half-Heusler DyPtBi
functional: PBEsol
remark: not the ground state
density of states within about 0.2 eV of the Fermi level: 2.933 states/eV per atom
mean Fermi velocity: 0.525 10⁵ m/s
spin polarisation near the Fermi level: -92.82 %
largest spin moment on one atom: 4.760 μB

Na₂CoGaO₄ [C2/m, No. 12]
functional: PBEsol
shortest distance from Ga to its first shell of neighbours: 2.001 Å
longest distance from Ga to its first shell of neighbours: 2.006 Å